1. Sn$_2$Si$_3$CGe$_4$ (space group #8): DFT (PBEsol) alloy formation enthalpy from the Imm2 parent compounds Si$_5$CGe$_4$ and Sn$_5$CGe$_4$ 49.38 meV per atom